Ru4Cu3O12 in Im-3, N substituting for O, 1 in 24 by HISS+SOC → DOS within ~0.4 eV of EF 0.096 states/eV per atom
Co4Pd5PtNi2 intermetallic in P1 by r2SCAN meta-GGA → DOS within ~0.4 eV of EF 0.860 states/eV per atom, spin polarisation in the vicinity of the Fermi level -64.91 %, maximum spin magnetic moment on a single atom 2.173 Bohr magnetons, mixing energy relative to Co2Pd3Ni and Co2Pt3Ni in the Cm structure -0.477 meV per atom
Zr4NiZn3 intermetallic in P4/mmm, Cu(Zn) center (site 2 of 2), 1 of 12 replaced by HSE06 hybrid DFT (remark: doubtful: the cells may differ in a second way, such as a distortion that only some of them made, so their differences needn't come from the stated change) → DOS within ~0.4 eV of EF 0.555 states/eV per atom
Fe5Co2Ni intermetallic in Pm by DFT (PBEsol) → DOS within ~0.4 eV of EF 1.015 states/eV per atom, spin polarisation in the vicinity of the Fermi level -39.08 %, maximum spin magnetic moment on a single atom 2.579 Bohr magnetons
4H-niobium diselenide by r²SCAN+D3(BJ) → DOS within ~0.4 eV of EF 0.723 states/eV per atom
sodium barium tantalum oxide NaBaTa2O6 in Cmmm, neutral Na(Ta) center, 30-atom simulation cell by r²SCAN+D3(BJ) → DOS within ~0.4 eV of EF 0.513 states/eV per atom
Mg14InBi intermetallic in P-6m2, Ca(Mg) center (next to 1 Bi, 1 In and 10 Mg), 1 of 42 replaced by r²SCAN+rVV10 → DOS within ~0.4 eV of EF 0.394 states/eV per atom
NbRu2Pt intermetallic in P4/mmm by SOGGA → DOS within ~0.4 eV of EF 0.793 states/eV per atom